Calculated properties

We ran PET-OMat-S+D3(BJ) (machine-learned potential) on HfSnPtSe6 in R3 (at 3 GPa) and found that its volume is 22 Å³/atom.
When Pb₂FeBiO₆ in Fm3̄m, No. 225 is calculated with PBEsol (remark: doubtful), the energy of formation is -1.1 eV/atom.